{"formula": "RbKCaH4", "sg": "I4mm", "case": "(100) surface, 8.8 Å film", "xc": "HSE12s", "EA [eV]": 0.7}
{"formula": "ordered Ba₀.₅Ca₀.₅FeO₃", "sg": "P4/mmm, tetragonal", "xc": "LDA+U", "density of electronic states g(E) within roughly 0.4 eV on either side of the Fermi level [states/eV per atom]": 0.353, "spin polarization near EF [%]": 20.35, "largest on-site spin moment [μB]": 3.848}
{"formula": "ZrNb₃Fe₈", "sg": "R3m, rhombohedral", "case": "Mo substituting for Zr, 1 in 4", "xc": "r²SCAN", "unit-cell edge length a [Å]": 4.899, "unit-cell parameter c [Å]": 24.02, "mean distance between the dopant and its 16 nearest neighbours [Å]": 2.874, "lattice volume change on a per-atom basis [%]": -0.818}
{"formula": "BaYAgSSe₂", "sg": "Cmcm, orthorhombic", "case": "Sb substituting for Se, 1 in 12", "xc": "r2SCAN+rVV10", "calculated ε(lowest unoccupied) − ε(highest occupied) [eV]": 0.000}
{"formula": "rock-salt ZnO", "observed": "ZnO (phase not stated): band gap = 3.37 eV (intrinsic ZnO)", "xc": "DD-RSH-CAM", "calculated largest eigenvalue gap in the neighborhood of the Fermi level [eV]": 4.114, "calculated ε(lowest unoccupied) − ε(highest occupied) [eV]": 4.114}
{"formula": "In₆P₄AsSb", "sg": "P3m1, trigonal", "case": "Ge substituting for As, 1 in 4", "xc": "HSE", "calculated ε(lowest unoccupied) − ε(highest occupied) [eV]": 0.000}
{"formula": "RbLiZnSe₂", "sg": "I4̄m2, tetragonal", "case": "neutral vacancy on the Zn sublattice, 25-atom cell", "xc": "HSE", "calculated ε(lowest unoccupied) − ε(highest occupied) [eV]": 0.000, "total magnetic moment per cell [μB]": 1.999, "largest on-site spin moment [μB]": 0.195}
{"formula": "alpha-Rb2Te", "sg": "Pnma", "case": "(010) surface, 11.0 Å film", "observed": "Rb2Te (phase not stated): ionisation energy = 3.7 eV (photoemission threshold)", "xc": "HSE", "valence band maximum below the vacuum level [eV]": 3.6}
{"formula": "ordered GeSe₀.₁₂₅S₀.₃₇₅Te₀.₅", "case": "isolated sheet", "xc": "HSE", "remark": "doubtful: it includes the strain energy of another functional's geometry", "mixing energy relative to isostructural Ge₂SeTe and Ge₂STe sheets [meV per atom]": -0.243}
{"formula": "Mg₂ZnCoF₈", "sg": "P1̄, triclinic", "xc": "LDA", "largest on-site spin moment [μB]": 2.536}
{"formula": "Pt₃Ag(112̄0) slab", "sg": "R3̄m, rhombohedral", "case": "4.1 Å film", "xc": "GGA-PBEsol", "E_surf [J m-2]": 2.1}
{"formula": "Cu6SnO8", "sg": "Fm-3m", "case": "neutral O interstitial, 30-atom cell, from the pure elements", "xc": "LDA", "remark": "doubtful: it includes the strain energy of another functional's geometry", "E_f [eV]": 0.5}